TcO2 (P21/c): calculated and measured properties

Formation energy
- calculated, DFT (PBE): -1.439 eV/atom
- calculated, SevenNet-l3i5 (machine-learned potential): -1.396 eV/atom
- calculated, optB86b-vdW: -1.674 eV/atom
- calculated, MACE-MPA-0 (machine-learned potential): -1.573 eV/atom
- calculated, DFT (PBEsol): -1.62 eV/atom
- calculated, revPBE: -1.35 eV/atom
- calculated, r2SCAN+rVV10: -1.709 eV/atom
- calculated, DFT (r2SCAN): -1.667 eV/atom
- expt.: -103.4 kcal/mol, or -1.495 eV/atom (formation enthalpy, 298 K)
- expt.: -434.3 kJ/mol, or -1.5 eV/atom (formation enthalpy, 298 K)

Density
- calculated, DFT (r2SCAN): 6.67 g/cm³
- calculated, DFT (PBEsol): 6.907 g/cm³
- calculated, r2SCAN+rVV10: 6.74 g/cm³
- expt.: 6.9 g/cm³